AlSb, Zn_{Al} defect, 1 out of 16 by PBEsol → a 6.158 angstrom, average distance from the impurity site to the 4 nearest atoms 2.615 angstrom, lattice volume change on a per-atom basis -0.500 %
CoFe (010) surface (Imma, orthorhombic), d_slab = 4.0 Å by PBEsol → work function 4.85 eV